Crystal, Symmetry, Functional, Result
RaMn2Sb2, I4/mmm, r2SCAN+rVV10, Mn 3d PDOS per atom integrated over occupied states 5.5; occupied Mn 3d band center relative to the valence band maximum -3.27 eV; Sb 5s PDOS per atom integrated over occupied states 1.8; occupied Sb 5s band center relative to the valence band maximum -9.26 eV; Sb 5p PDOS per atom integrated over occupied states 4.6; occupied Sb 5p band center relative to the valence band maximum -2.37 eV
C9H17NO4, P21, r2SCAN+rVV10, C 2p PDOS per atom integrated over occupied states 2.8; occupied C 2p band center relative to the valence band maximum -4.94 eV; H 1s PDOS per atom integrated over occupied states 0.7; occupied H 1s band center relative to the valence band maximum -5.15 eV; O 2p PDOS per atom integrated over occupied states 4.8; occupied O 2p band center relative to the valence band maximum -3.68 eV
Rb3KTh2Te6, C2/m, r2SCAN+rVV10, Rb 4p PDOS per atom integrated over occupied states 6.0; occupied Rb 4p band center relative to the valence band maximum -10.99 eV; K 3p PDOS per atom integrated over occupied states 6.0; occupied K 3p band center relative to the valence band maximum -13.11 eV; Th 6d PDOS per atom integrated over occupied states 2.4; Th 5f PDOS per atom integrated over occupied states 0.6
Sc8Ru2Sn, Imm2, DFT (r2SCAN), Sc 3d PDOS per atom integrated over occupied states 1.8; occupied Sc 3d band centre relative to EF -1.54 eV; Ru 4d PDOS per atom integrated over occupied states 7.5; occupied Ru 4d band centre relative to EF -2.17 eV; Sn 5s PDOS per atom integrated over occupied states 1.4; occupied Sn 5s band centre relative to EF -8.25 eV
Mn5Rh6Ge, Immm, DFT (r2SCAN), Mn 3d PDOS per atom integrated over occupied states 5.5; occupied Mn 3d band centre relative to EF -2.77 eV; Rh 4d PDOS per atom integrated over occupied states 8.5; occupied Rh 4d band centre relative to EF -2.71 eV; Ge 4s PDOS per atom integrated over occupied states 1.4; occupied Ge 4s band centre relative to EF -9.72 eV
C24H26N4O14, P-1, r2SCAN+rVV10, N 2p PDOS per atom integrated over occupied states 2.7; occupied N 2p band center relative to the valence band maximum -5.28 eV
Au6Zn8Sn, R-3, DFT (r2SCAN), Au 5d PDOS per atom integrated over occupied states 9.8; occupied Au 5d band centre relative to EF -5.19 eV; Zn 3d PDOS per atom integrated over occupied states 10; occupied Zn 3d band centre relative to EF -7.52 eV; Sn 5s PDOS per atom integrated over occupied states 1.7; occupied Sn 5s band centre relative to EF -7.73 eV
CaAg4ZnIn2, R-3m, DFT (r2SCAN), Ag 4d PDOS per atom integrated over occupied states 9.8; occupied Ag 4d band centre relative to EF -5.26 eV; Zn 3d PDOS per atom integrated over occupied states 10; occupied Zn 3d band centre relative to EF -7.84 eV; In 5s PDOS per atom integrated over occupied states 1.5; occupied In 5s band centre relative to EF -5.79 eV
Pt2Zn4GaAl, P-6m2, DFT (r2SCAN), Ga 4p PDOS per atom integrated over occupied states 2.8; occupied Ga 4p band centre relative to EF -3.97 eV; Al 3p PDOS per atom integrated over occupied states 2.8; occupied Al 3p band centre relative to EF -3.98 eV
Ta2CTe2, R-3m, r2SCAN+rVV10, Te 5p PDOS per atom integrated over occupied states 4.2; occupied Te 5p band centre relative to EF -3.48 eV
Sc3Mn3Ge2Si, P-62m, DFT (r2SCAN), Ge 4p PDOS per atom integrated over occupied states 3.5; occupied Ge 4p band centre relative to EF -2.91 eV; Si 3p PDOS per atom integrated over occupied states 3.5; occupied Si 3p band centre relative to EF -3.44 eV
Cs2InVI6, C2/m, r2SCAN+U+rVV10, Cs 5p PDOS per atom integrated over occupied states 6.0; occupied Cs 5p band center relative to the valence band maximum -8.33 eV; In 5s PDOS per atom integrated over occupied states 1.8; occupied In 5s band center relative to the valence band maximum -3.08 eV; In 5p PDOS per atom integrated over occupied states 1.2; V 3d PDOS per atom integrated over occupied states 3.6
Sc4Co3In, P4/mmm, DFT (r2SCAN), Sc 3d PDOS per atom integrated over occupied states 2.0; occupied Sc 3d band centre relative to EF -1.73 eV; Co 3d PDOS per atom integrated over occupied states 7.9; occupied Co 3d band centre relative to EF -1.85 eV; In 5s PDOS per atom integrated over occupied states 1.2; occupied In 5s band centre relative to EF -5.90 eV
Sr2AmOsO6, P21/c, DFT (r2SCAN), O 2p PDOS per atom integrated over occupied states 5.0; occupied O 2p band centre relative to EF -4.27 eV
BaSrGa2Al2, P4mm, DFT (r2SCAN), Ba 5p PDOS per atom integrated over occupied states 5.9; occupied Ba 5p band centre relative to EF -14.10 eV; Ga 4s PDOS per atom integrated over occupied states 1.3; occupied Ga 4s band centre relative to EF -6.05 eV; Ga 4p PDOS per atom integrated over occupied states 2.8; occupied Ga 4p band centre relative to EF -2.33 eV
CdNiPt2O6, Cmmm, r2SCAN+U, O 2p PDOS per atom integrated over occupied states 5.0; occupied O 2p band center relative to the valence band maximum -4.81 eV